1. Ba2Cu2O7TlY (P4/mmm, No. 123): r2SCAN nearest neighbours (Cu–O) 1.93 Å, nearest neighbours (Tl–O) 2.08 Å, nearest neighbours (Y–O) 2.39 Å, nearest neighbours (Ba–O) 2.61 Å
2. C54 titanium digermanide (Fddd, No. 70): r2SCAN plasma energy 5.0 eV, root mean square Fermi speed 0.69 ×10⁶ m/s, coupling weighted logarithmic mean phonon energy 20 meV, coupling weighted root mean square phonon energy 24 meV, lambda times mean square phonon energy 170 meV², phonon energy below which half of lambda lies 21 meV